Computed values

formula	symmetry	system	method	remark	electron effective mass [m_0]
Sn2Ba3	No. 96	-1.5% uniaxial strain along [001], other dimensions held	mBJ	doubtful: the k-points may have missed a band edge, or a crossing of bands	1.09
zinc-blende AlP	F-43m	-0.8% biaxial strain in the (111) plane	GLLB-SC	-	0.34
ordered GeS0.125Se0.875	No. 6	-	rev-vdW-DF2	-	0.23
ZrHfGe2O8	No. 82	on the lattice of HfZrSi2O8	GGA-PBE	-	0.92
PtHfS2Se2	-	atomically thin sheet	GGA-PBEsol	-	0.42
paraelectric SbSI	No. 62	+2.4% uniaxial strain along [010], other dimensions held	r²SCAN+rVV10	-	0.37
HfZrTi2O8	Cmm2	+1% uniaxial strain along [100]	MS2	doubtful: the result may have an error that comes from the set-up or the analysis	1.31
PbGeSi2O8	No. 5	-	GGA-PBEsol	-	0.79
CsNaNiF6	F-43m	-	GGA-PBEsol	-	3.35
ZrCaO3	No. 8	-1.6% biaxial strain in the (010) plane	GGA-PBE	-	1.26
Zr2SrBaO6	No. 123	-	TPSS	-	0.50
SnPbAs2	No. 160	-	r²SCAN+rVV10	-	0.37